Task: estimate the PBEsol ΔSCF on r2SCAN+rVV10 geometries result for a surface Cu atom (bonded to 9 Cu, and to O of the adsorbate; 0.1 Å above the adsorbate-free surface's top heavy atom) beside the adsorbed product of the step MoO2Cl* → MoO2* + Cl* (earlier: MoO2Cl2 dissociates at its bond to Cl) on uncovered (111) face of copper (θ = 1.14 nm⁻²) (remark: its lab check passed, but had no case like this; the product may have lower forms).
Answer: copper 2p3/2 electron binding energy below the Fermi level after calibration against a single experimental peak 932.49 eV and Cu 2p3/2 BE shift from the substrate signal -0.32 eV